Computed values

| Formula | Space group | Theory | Theoretical maximum gap around the Fermi energy [eV] | Theoretical gap between the highest occupied and lowest unoccupied levels [eV] | experimental value |
|---|---|---|---|---|---|
| silicon carbide (SiC) | P3m1, trigonal | M11-L | 2.579 | 2.579 | SiC (phase not stated): band gap 2.3 eV (298 K, one of two polymorphs) |